Calculated properties

| crystal | system | method | remark | result |
|---|---|---|---|---|
| clean a-Al2O3 | ligand transfer O* + MoF6 → O-MoF5* + F*, which hands F to a top Al atom (originally bonded to 3 O), 1.11 nm² cell | HSE06-D3(BJ)//r2SCAN+rVV10 | not checked against measurements; a ligand has nearly transferred in the adsorbed state; one patch of a glass that a learned potential made | adsorption energy of the unreacted molecule (negative = exothermic) -2.52 eV |
| otherwise H-saturated Ge(110) | reaction AlCl3(g) → AlCl2* + Cl* (dissociative adsorption) at two bonded surface atoms (bare Ge and bare Ge), 1.36 nm² cell | r2SCAN+rVV10 | not checked against measurements | precursor-state adsorption energy before reaction (negative = bound) -1.59 eV; reaction energy with the separated reactants as the zero of energy, to the product -1.34 eV |
| SrTiO3(001) (tetragonal phase, SrO termination, no adsorbates) | etch step CH2F2(g) → CH2F (on 1 O and 1 Sr) + F (on 2 Sr), with the surface's Ti-O and Sr-O parted (CH2F2 breaking its C-F bond), 1.21 nm² cell | HSE06-D3(BJ)//r2SCAN+rVV10 | not checked against measurements | adsorption energy of the unreacted molecule (negative = exothermic) -0.54 eV; reaction energy with the separated reactants as the zero of energy -2.33 eV |
| hydroxylated monoclinic HfO2(-111), with 2.3 terminal OH and 2.3 bridging OH per nm² | reaction O-H* + Sb(NMe2)3 → O-Sb(NMe2)2* + HNMe2 (first ligand exchange), 1.31 nm² cell | r2SCAN+rVV10 | not checked against measurements | precursor-state adsorption energy before reaction (negative = bound) -1.75 eV; energy of reaction between isolated reactants and isolated products -1.78 eV; reaction energy at the most stable site found, from separated reactants to separated products -2.32 eV; energy of reaction from isolated reactants to adsorbed products, before any product desorbs -1.95 eV; E_des of the gaseous product 0.17 eV |
| adsorbate-free WC(0001) ending in a top layer of W | etch step CH3Cl(g) → CH3 (on 3 W) + Cl (on 3 W) (CH3Cl breaking its C-Cl bond), 0.88 nm² cell | r2SCAN+rVV10 | not checked against measurements | adsorption energy of the unreacted molecule (negative = exothermic) -0.74 eV; reaction energy with the separated reactants as the zero of energy -4.04 eV; net energy change ΔE from infinitely separated reactants to the lowest-energy product structure found for the same dissociation (whether or not bonded as in the equation) -4.29 eV |
| (100) LiF surface | ligand transfer F* + Si(CH3)4 → CH3* + SiF(CH3)3, which hands CH3 to a top Li atom (originally bonded to 5 F), 1.18 nm² cell | rev-vdW-DF2//r2SCAN+rVV10 | not checked against measurements | adsorption energy of the unreacted molecule (negative = exothermic) -0.25 eV; E_rxn, isolated reactants to isolated products 1.99 eV; energy of reaction from the isolated reactants to the adsorbed products, without desorption 2.65 eV |
| fluorine-terminated bixbyite-type In2O3(111) with a F surface density of 3.4 nm⁻² | ligand transfer F* + Zn(CH3)2 → CH3* + ZnF(CH3), which hands CH3 to a top In atom (originally bonded to 3 O and 3 F), 1.78 nm² cell | rev-vdW-DF2//r2SCAN+rVV10 | not checked against measurements; the reagent may bind far more strongly at the surface's O | adsorption energy of the unreacted molecule (negative = exothermic) -0.56 eV |
| otherwise H-saturated Si(110) | reaction NH3(g) → NH2* + H* (dissociative adsorption) at two top atoms that face each other across a trough (bare Si and bare Si), 1.25 nm² cell | RPBE//r2SCAN+rVV10 | not checked against measurements | precursor-state adsorption energy before reaction (negative = bound) -1.17 eV; reaction energy with the separated reactants as the zero of energy, to the product -1.96 eV |